Computed values

Within GGA-PBEsol, a (010)-cut slab of BCr2 (around 7 angstroms thick, outermost chromium swapped out for iron) is found to have a workfunction of 4.4 eV. Within HSE, Pd_Pt (4-fold site) in tetragonal FeGe4Pt3Y2 (space group No. 115) (1/12 substitution) is found to have a substitutional energy of 0.5 eV. Within rMS-RPBEl, tetragonal Ag2CuInSe4Ti (space group No. 111) is found to have a heat of formation of -0.4 eV per atom. trigonal O6SnWZn (space group No. 163) was studied in GW (G0W0@r²SCAN), where its calculated bandgap equals 3.9 eV. Within TM, a neutral Y-on-Bi antisite in YGeBi (space group Cmcm) (30-atom cell) is found to have a N(E) within ~0.4 eV of E_F of 0.419 states/eV per atom. Within r²SCAN+D3(BJ), rhombohedral Al2NP (space group No. 160) is found to have a lattice parameter a of 3.444 Å and a c lattice constant of 17.34 Å. Within HSE, neutral Va_Al in trigonal AlCNNb (space group No. 156) (36-atom supercell, elemental reference states) (remark: doubtful: it includes the strain energy of another functional's geometry) is found to have an E_f of 2.0 eV. S_Se in B1 CdSe (1/27 substitution) was studied in r²SCAN, where its substitutional energy equals -0.1 eV. Within HSE, hexagonal Ag6InSn (space group No. 187) is found to have a N(E) within ~0.4 eV of E_F of 0.250 states/eV per atom. Within DFT-LDA, neutral Va_Sc (next to 2 P, 1 S and 3 Sb) in monoclinic PSSb2Sc4 (space group No. 10) (cell size N_atoms = 32) is found to have a N(E) within ~0.4 eV of E_F of 0.362 states/eV per atom. Within GGA-PBEsol, monoclinic AgPdS4 (space group No. 13) is found to have a heat of formation of -0.1 eV per atom. Hg_In in rhombohedral GaInO4Zn (space group No. 160) (1/4 substitution) was studied in r²SCAN, where its substitutional energy equals 5.0 eV. Within TASK, the (100) surface of MgAg2SiTe4 (space group I-42m) (6.3 Å film) (remark: doubtful: the cells may differ in a second way, such as a distortion that only some of them made, so their differences needn't come from the stated change) is found to have an ionisation energy of 5.5 eV. Within r²SCAN+D3(BJ), a sheet of Hf2ZrNbS8 (space group Pm) (2 layers) is found to have a N(E) within ~0.2 eV of E_F of 0.329 states/eV per atom. trigonal Ni2S3Sn (space group No. 164) was studied in GGA-PBEsol (remark: doubtful), where its magnetic moment per atom equals 0.0 Bohr magnetons per atom. The (10-10) surface of hexagonal Al2As3Ga (space group No. 186) (thickness t = 10.4 Å) was studied in PET-OMat-S (machine-learned potential), where its surface formation energy equals 0.6 J m⁻². The (10-11) surface of trigonal Co4Pd (space group No. 164) (thickness t = 8.8 Å) was studied in GGA-PBEsol, where its magnetic moment per atom equals 1.5 Bohr magnetons per atom. Within GGA-PBEsol, Hf_Ta in rhombohedral BiLi2O6Ta (space group No. 146) (1/7 substitution) (remark: doubtful: the moment doesn't fit the electron count, so bands are partly filled on this k-mesh) is found to have a total spin magnetic moment of the cell of 0.878 μ_B and a max. atomic spin moment m_s of 0.043 μ_B. Ni substituting for Ga in wurtzite GaN (space group P63mc) (1 in 18) was studied in HSEsol, where its calculated largest gap near E_F equals 2.259 eV, its calculated energy of the lowest unoccupied state relative to the highest occupied state equals 2.259 eV, its total spin magnetic moment of the cell equals 3 μ_B and its max. atomic spin moment m_s equals 1.879 μ_B. Experiment gives undoped GaN (wurtzite, P63mc) a band gap of 3.5 eV (300 K). Within HSE, rhombohedral F6PbPd (space group No. 166) is found to have a calculated bandgap of 3.5 eV. Within r²SCAN, the (1 1 1) surface of cubic N2U (space group No. 225) (thickness t = 15.1 Å) is found to have a surface formation energy of 1.2 J m⁻². The (100) surface of TiAl3N4 (space group I4/mmm) (6.2 Å film) was studied in TM (remark: doubtful: it includes the strain energy of another functional's geometry), where its surface formation energy equals 1.7 J m⁻². cubic Ag3Te4V (space group No. 215) was studied in GGA-PBEsol, where its heat of formation equals -0.1 eV per atom. Within r²SCAN, the (010) surface of Hg5SeTe4 (space group Cm) (6.8 Å film) is found to have a calculated min. direct gap of 0.954 eV.